r2SCAN+rVV10 gives CsZr2Ti4GaSi9Te2 (space group P-4m2) a total magnetic moment per atom of 0.00 μB per atom.

DFT-r2SCAN predicts that Li2Pt2B (lithium platinum boride) (space group P4/mbm) has a total magnetic moment per atom of 0.00 μB per atom.

DFT-r2SCAN gives NiCu2Sn3 (space group P63/mcm) a total magnetic moment per atom of 0.00 μB per atom.

HSEsol predicts that Ba12Zn12ZrTiS28 (space group I4/m) has a total magnetic moment per atom of 0.00 μB per atom.

r2SCAN+rVV10 predicts that Hg30Be8SnTcSe40 (space group P1) (remark: the magnetic order is undecided) has a total magnetic moment per atom of 0.06 μB per atom.

r2SCAN+rVV10 predicts that YBiS3 (space group P213) has a total magnetic moment per atom of 0.00 μB per atom.

DFT-r2SCAN gives intermetallic Ni2Cu (space group Pmmn) (remark: the magnetic order is undecided) a total magnetic moment per atom of 0.00 μB per atom.

r2SCAN+rVV10 predicts that Cd3ZnTe4 (cadmium zinc telluride) (space group P-43m) has a total magnetic moment per atom of 0.00 μB per atom.

DFT-r2SCAN predicts that LaBeGe (lanthanum beryllium germanide) (space group P63/mmc) has a total magnetic moment per atom of 0.19 μB per atom.

DFT-r2SCAN gives TiMoCrAl2C2 (space group R3m) a total magnetic moment per atom of 0.00 μB per atom.

DFT-r2SCAN predicts that Sc3GeS2 (space group Immm) has a total magnetic moment per atom of 0.00 μB per atom.

DFT-r2SCAN predicts that Li3CdSbO5 (space group P-1) has a total magnetic moment per atom of 0.00 μB per atom.

DFT-r2SCAN gives LiGdAg15Al7B8O32 (space group P1) (remark: the magnetic order is undecided) a total magnetic moment per atom of 0.11 μB per atom.

DFT-PBEsol predicts that Zr7Pb3C4H4 (space group P-3m1) has a total magnetic moment per atom of 0.00 μB per atom.

r2SCAN+rVV10 predicts that Sc7PbB12Bi (space group P3m1) has a total magnetic moment per atom of 0.00 μB per atom.

r2SCAN+rVV10 gives olivine-type Mg2SnSe4 a total magnetic moment per atom of 0.00 μB per atom.

DFT-r2SCAN predicts that CaCo4B (calcium cobalt boride) (space group P6/mmm) has a total magnetic moment per atom of 0.00 μB per atom.

r2SCAN+rVV10 gives K2Zn2Al7P9 (potassium zinc aluminum phosphide) (space group Imm2) a total magnetic moment per atom of 0.00 μB per atom.

r2SCAN+U predicts that Ba4Mn3Th(PO4)8 (space group C2/m) (remark: the magnetic order is undecided) has a total magnetic moment per atom of 0.06 μB per atom.

DFT-r2SCAN predicts that CsPr5Ru9Ir3Si10Sb2 (space group Pmm2) (remark: 4f moments left out) has a total magnetic moment per atom of 0.00 μB per atom.

DFT-r2SCAN gives In2Cr3O12 (space group P21/c) a total magnetic moment per atom of 0.00 μB per atom.

DFT-r2SCAN predicts that Ni2Tl3 (space group P-3m1) has a total magnetic moment per atom of 0.00 μB per atom.

HSEsol predicts that K2Ra2BaO4 (potassium radium barium oxide) (space group R-3m) has a total magnetic moment per atom of 0.00 μB per atom.

DFT-HSE06 predicts that ZrSe2 (space group P63/mmc) has a total magnetic moment per atom of 0.00 μB per atom.